Simulation summary

monoclinic HfO2 [P21/c], interstitial B, net spin 0 μB at charge -1 and 1 μB at charge -2; DD-r2SCAN (remark: a lower electronic state was found; one charge is never the lowest (negative U); from an extrapolated curve; such barriers missed their lab check, and real ones can be far lower); classical thermal barrier for electron capture from the 1D configuration-coordinate model, starting charge state -1 0.04 eV; electron capture barrier from Marcus theory (initial charge state -1) 0.04 eV
α-quartz SiO2 [P3221], interstitial H next to interstitial O, net spin 1 μB at charge 0 and 0 μB at charge -1, in a metastable form at charge -1; HISS (remark: from an extrapolated curve; such barriers missed their lab check, and real ones can be far lower); height of the crossing point above the initial-state minimum in the configuration coordinate diagram, hole capture at q = -1 0.66 eV
wurtzite GaN [P63mc, #186], calcium-hydrogen pair (Ca_Ga–H_i), total magnetic moment 1 μB for q = +1 and 0 μB for q = 0; HSE06 (remark: such barriers missed their lab check, and real ones can be far lower); classical thermal barrier for electron capture from the 1D configuration-coordinate model, starting charge state +1 2.40 eV
cubic C [Fd-3m, #227], osmium on a lattice site (Os_C), total magnetic moment 1 μB for q = +1 and 0 μB for q = 0; r2SCAN (remark: one charge would lose its carrier to a band; such barriers missed their lab check, and real ones can be far lower); height of the crossing point above the initial-state minimum in the configuration coordinate diagram, hole capture at q = 0 0.02 eV; Marcus-theory energy barrier to hole capture, initial charge 0 0.02 eV
diamond cubic Si, scandium in an interstitial position (Sc_i), total magnetic moment 1 μB for q = +2 and 2 μB for q = +1; r2SCAN (remark: the spin is unsure; from an extrapolated curve; such barriers missed their lab check, and real ones can be far lower); classical thermal barrier for electron capture from the 1D configuration-coordinate model, starting charge state +2 1.27 eV; height of the crossing point above the initial-state minimum in the configuration coordinate diagram, hole capture at q = +1 0.23 eV
2H-AlN, tin atom occupying an aluminum lattice site (Sn_Al), total magnetic moment 1 μB for q = 0 and 0 μB for q = -1; HISS (remark: one charge is never the lowest (negative U); one vibration describes it poorly; such barriers missed their lab check, and real ones can be far lower); classical thermal barrier for electron capture from the 1D configuration-coordinate model, starting charge state 0 0.01 eV; electron capture barrier from Marcus theory (initial charge state 0) 0.01 eV; Marcus-theory energy barrier to hole capture, initial charge -1 1.93 eV
monoclinic ZrO2, tellurium atom occupying an oxygen lattice site (Te_O), 3-fold Zr-coordinated O site, mean distance 2.09 Å, total magnetic moment 0 μB for q = +2 and 1 μB for q = +1, metastable configuration for q = +1; DD-r2SCAN (remark: it has rearranged away from the named sites; one charge is never the lowest (negative U); the host also self-traps holes; such barriers missed their lab check, and real ones can be far lower); height of the crossing point above the initial-state minimum in the configuration coordinate diagram, hole capture at q = +1 1.10 eV; Marcus-theory energy barrier to hole capture, initial charge +1 0.64 eV
monoclinic ZnGaInO4 [P2/m, #10], tin-vacancy pair (Sn_In–V_O), ordered cation arrangement, In site coordinated by 6 O (mean bond 2.19 Å), O site coordinated by 1 Ga + 3 In (mean bond 2.15 Å), magnetization 0 μB in the +3 charge state and 1 μB in the +2 charge state, metastable geometry in the +2 charge state; DD-r2SCAN (remark: one charge is never the lowest (negative U); the pair isn't bound at some charges; one vibration describes it poorly; from an extrapolated curve; such barriers missed their lab check, and real ones can be far lower); classical thermal barrier for electron capture from the 1D configuration-coordinate model, starting charge state +3 0.00 eV; electron capture barrier from Marcus theory (initial charge state +3) 0.00 eV; Marcus-theory energy barrier to hole capture, initial charge +2 0.79 eV
zinc-blende Si0.5Ge0.5 [F-43m, #216], sulfur atom occupying a silicon lattice site (S_Si), ordered alloy, total magnetic moment 1 μB for q = +1 and 0 μB for q = 0; DD-r2SCAN (remark: from an extrapolated curve; such barriers missed their lab check, and real ones can be far lower); classical thermal barrier for electron capture from the 1D configuration-coordinate model, starting charge state +1 1.42 eV
4H-SiC [P63mc], Co on Si's site, on the hexagonal site of Si, net spin 4 μB at charge -1 and 3 μB at charge -2; HSE06 (remark: the spin is unsure; such barriers missed their lab check, and real ones can be far lower); classical thermal barrier for electron capture from the 1D configuration-coordinate model, starting charge state -1 1.08 eV; electron capture barrier from Marcus theory (initial charge state -1) 1.00 eV; Marcus-theory energy barrier to hole capture, initial charge -2 2.43 eV
β-Si3N4, platinum atom occupying a silicon lattice site (Pt_Si), total magnetic moment 1 μB for q = +1 and 0 μB for q = 0; HSE06 (remark: such barriers missed their lab check, and real ones can be far lower); height of the crossing point above the initial-state minimum in the configuration coordinate diagram, hole capture at q = 0 0.03 eV; Marcus-theory energy barrier to hole capture, initial charge 0 0.02 eV
sapphire (Al2O3), bromine atom occupying an oxygen lattice site (Br_O), total magnetic moment 0 μB for q = +1 and 1 μB for q = 0; r2SCAN (remark: one charge is never the lowest (negative U); one vibration describes it poorly; one charge would lose its carrier to a band; from an extrapolated curve; such barriers missed their lab check, and real ones can be far lower); classical thermal barrier for electron capture from the 1D configuration-coordinate model, starting charge state +1 0.88 eV; electron capture barrier from Marcus theory (initial charge state +1) 0.72 eV; Marcus-theory energy barrier to hole capture, initial charge 0 1.77 eV
HfSiO4 [I41/amd], vacancy of Si, net spin 2 μB at charge -2 and 1 μB at charge -3; r2SCAN (remark: one charge is never the lowest (negative U); the spin is unsure; the carrier changes its orbital on the way; from an extrapolated curve; such barriers missed their lab check, and real ones can be far lower); height of the crossing point above the initial-state minimum in the configuration coordinate diagram, hole capture at q = -3 0.19 eV
monoclinic Ga2O3, tellurium atom occupying an oxygen lattice site (Te_O), O site with Ga coordination number 3 and average bond distance 1.91 Å, supercell moment 0 μB for charge +4, 1 μB for charge +3; HSE06 (remark: the same atoms are lower as another defect; a lower electronic state was found; one charge is never the lowest (negative U); one vibration describes it poorly; the host also self-traps holes; such barriers missed their lab check, and real ones can be far lower); height of the crossing point above the initial-state minimum in the configuration coordinate diagram, hole capture at q = +3 0.00 eV
bixbyite In2O3 [Ia-3], Cu on In's site, on the In site with 6 O neighbours at a mean 2.18 Å, net spin 3 μB at charge +1 and 2 μB at charge 0; HISS (remark: the spin is unsure; the carrier changes its orbital on the way; the host also self-traps holes; from an extrapolated curve; such barriers missed their lab check, and real ones can be far lower); height of the crossing point above the initial-state minimum in the configuration coordinate diagram, hole capture at q = 0 0.02 eV